[HSE06 on r2SCAN+rVV10 geometries] yttrium substituted for hafnium at the head-to-tail 90° domain wall on the (011) plane of HfO2 (space group Pca2_1), a twin that exchanges b and c, by the operation (a,c,b), charge -1, defect at (0, 0, 0) of the non-polar parent's cell, one defect per 74 Å² of wall (remark: not checked against measurements; the periodic cell distorts the wall's potential step; uncorrected for its images' field, which can attract the wall): defect binding energy at the domain wall, where positive values favour binding = 0.027 eV, defect energy offset between the two domains, magnitude = 0.002 eV